First-principles data

1. CuZrNS in R-3m: r²SCAN atomic volume 14.2 Å^3/atom
2. MgPd5Al6 in Cmmm: r²SCAN atomic volume 14.7 Å^3/atom
3. CdSnSb2 in I-42d: r2SCAN+rVV10 atomic volume 34.4 Å^3/atom
4. Li4AlRh3O8 in R-3m: r²SCAN atomic volume 9.1 Å^3/atom
5. Y3Al5 in Pnma: r²SCAN atomic volume 22.1 Å^3/atom
6. NaTl3Be2Cl8 in P-3m1: r2SCAN+rVV10 atomic volume 24.9 Å^3/atom
7. Rb6I2BrCl3 in C2/m: r2SCAN+rVV10 atomic volume 40.1 Å^3/atom
8. Mn3Br7Cl in P3m1: r2SCAN+U+rVV10 atomic volume 26.5 Å^3/atom
9. ZrIn2 in Cmmm: r²SCAN atomic volume 22.2 Å^3/atom
10. CaSn(PO4)2 in C2/c: r²SCAN atomic volume 12.6 Å^3/atom
11. Mg2Pd2In in R-3m: r²SCAN atomic volume 17.3 Å^3/atom
12. Tl2CaPbI6 in R3: r2SCAN+rVV10 atomic volume 43.8 Å^3/atom